Simulation summary

RPBE//r2SCAN+rVV10 run on initially clean (100) surface of NbN after 7.7 N per nm² have each been replaced by 3 F, reaction N(surface) + 3/2 F2(g) → 3 F(surface) + 1/2 N2(g), A = 0.78 nm² per surface cell (remark: not checked against measurements; a rebuilt layer, which a real surface needn't reach; r2SCAN+rVV10's magnetism here may be an artefact; the slab may be too thin) finished: mean energy of reaction for building up this coverage from zero = -9.82 eV
rev-vdW-DF2 run on (101)-oriented alpha-cristobalite SiO₂ with 4.9 Q3 Si-OH surface sites per nm², band of the antisymmetric Hf-O stretch of O bonded to C and Hf (one mode per cell) at the reacting site after the step O-Hf(OMe)3* → O-HfH(OMe)2* + H2C=O (earlier: Hf(OMe)4 monomer binds at O-H and loses OMe as MeOH), A_cell = 1.6 nm² (remark: not checked against measurements; the product may have lower forms; less sure, as it couples to atoms that were held) finished: absolute IR intensity A per cell (E-field perpendicular to the surface) = 2.8 km/mol